## orthorhombic Mg₂ZnSSe₂ (Cmc2₁, #36)
PBEsol results
static dielectric constant: 8.0

## rhombohedral ordered Mg₀.₄Zn₀.₆S₀.₂Te₀.₈ (R3m, #160), +1% biaxial strain in the (11-20) plane
PBEsol results
remark: doubtful
static dielectric constant: 10.1

## rhombohedral BSiAsN₄ (R3, #146)
PBEsol results
static dielectric constant: 8.4

## LaInSe3 (Pnma), on the lattice of LaLuSe3
r2SCAN results
static dielectric constant: 28.5

## Al3GaO4 (P1), +2.4% uniaxial strain along [001]
PBEsol results
static dielectric constant: 7.4

## tetragonal BeMgCd₂Te₄ (P4̄2m, #111), +1.6% biaxial strain in the (001) plane
r2SCAN results
static dielectric constant: 9.6

## tetragonal ordered BeS₀.₅Se₀.₅ (I4̄2d, #122), at 4 GPa
r2SCAN results
static dielectric constant: 7.1

## orthorhombic ordered MgTe₀.₂₅S₀.₅Se₀.₂₅ (Pmm2, #25)
r2SCAN results
static dielectric constant: 6.8

## rhombohedral Mg₃Nb₂O₈ (R3̄m, #166)
r2SCAN results
static dielectric constant: 8.4

## triclinic Zr₃PtS₄Se₂Te₂ (P1, #1)
r2SCAN+D3(BJ) results
remark: doubtful
static dielectric constant: 41.5

## CuBC4N4 (P-43m)
BLYP results
static dielectric constant: 3.2

## monoclinic ordered Cs₀.₂K₀.₄Na₀.₄H (C2/m, #12)
PBEsol results
static dielectric constant: 11.2